According to optB88-vdW//rev-vdW-DF2, HfCp2Cl adsorbed on Si-terminated HfSi(210) (axes b < c < a) (remark: the same calculation in rev-vdW-DF2 missed its lab check) has a ΔE_f [Hf(s), CH4(g), HCl(g), H2(g) reference] of 6.42 eV.
At the RPBE//rev-vdW-DF2 level, CH2CCHNH adsorbed on Al/Cu-terminated θ-CuAl2(101) (remark: the same calculation in rev-vdW-DF2 missed its lab check) shows a formation energy relative to CH4(g), NH3(g) and H2(g) of 4.33 eV.
At the DFT-HSE06 level, substitutional F on the O site in amorphous Ga-Zn-O (Ga:Zn = 1:1) (averaged over sites, Fermi level at E_C, chemical potentials from ½F2 and ½O2) (remark: a learned potential made the glass; not checked against measurements) shows a formation energy in charge state +1 of -0.03 eV.
According to HISS, interstitial H near the interface of SiO2 on relaxed Si0.5Ge0.5(001) (0.3 Å into the Si0.5Ge0.5 from interface 1, bonded to 2 Si at charge +1, bonded to 1 Si at charge -1, Fermi level at the VBM of Si0.5Ge0.5, against H2 molecules) (remark: one site in one model; not checked against measurements) has a defect formation energy in charge state +1 of 0.53 eV, a defect formation energy in charge state 0 of 1.48 eV and a defect formation energy in charge state -1 of 2.10 eV.
According to optB88-vdW//rev-vdW-DF2, Co(cyclo[C(CHCH3)CHCHCHCH])(EtCp) adsorbed on Co/Si-terminated CoSi2(110) (remark: the same calculation in rev-vdW-DF2 missed its lab check) has a formation energy with Co(s), CH4(g) and H2(g) as reference states of 13.09 eV.
At the optB88-vdW//rev-vdW-DF2 level, CH3C(CH)CH3 adsorbed on the ZrAl3(110) surface, D0₂₃ structure, Al-terminated (remark: the same calculation in rev-vdW-DF2 missed its lab check) shows a reaction energy of formation from gaseous CH4 and gaseous H2 of 2.69 eV.
According to DFT-r2SCAN, oxygen vacancy in amorphous In–Al–O (In:Al = 2:1) (averaged over sites, E_F = CBM, ½O2 reference) (remark: a learned potential made the glass; not checked against measurements) has a formation energy in charge state +2 of 3.04 eV.
At the HISS level, interstitial O near the interface of amorphous HfO2 on amorphous In2O3 (2.3 Å into the amorphous In2O3 from interface 2, bonded to 1 In + 1 O at charge +2, bonded to 3 In at charge -2, Fermi level at the VBM of amorphous In2O3, against O2 molecules) (remark: one site in one model; the defect moves or rebonds away from this site; not converged with the cell's size; its depth differs with its charge; not checked against measurements) shows a defect formation energy in charge state -1 of 3.92 eV and a defect formation energy in charge state -2 of 6.02 eV.
At the rev-vdW-DF2 level, CH3CHOH adsorbed on Ir(111) precovered with 2.9 CH2CHCH2 per nm² (1.03 nm² cell) (remark: this method missed its lab check on clean surfaces) shows a formation energy relative to CH4(g), H2O(g) and H2(g) of 1.38 eV and a change in E_ads with respect to the pristine surface (positive = less strongly bound) of 0.24 eV.
According to DD-PBE0, an interstitially incorporated O2 molecule in amorphous gallium-zinc oxide (Ga:Zn molar ratio of 1:2) (adjacent to a void, where the 0 charge state is a spin-triplet O2 molecule with one O coordinated to no cation and the other to Zn at 2.49 Å, Fermi energy at the conduction band edge, with respect to gaseous O2) (remark: a learned potential made the glass; not checked against measurements, and a related check on crystals missed; without dispersion; one site in one model) has a formation energy in charge state 0 of 0.47 eV, a formation energy in charge state -1 of -0.73 eV and a formation energy in charge state -2 of -1.82 eV.
At the RPBE//rev-vdW-DF2 level, CCHCHCHCC adsorbed on Rh(100) (remark: the same calculation in rev-vdW-DF2 missed its lab check) shows a reaction energy of formation from gaseous CH4 and gaseous H2 of 7.57 eV.
According to rev-vdW-DF2, BHOC(CH3)(CHC(CH3)(O)) adsorbed on Pt(111) (remark: this method missed its lab check) has a formation energy ΔE_f with respect to gaseous BH3, H2O, CH4 and H2 of 1.98 eV.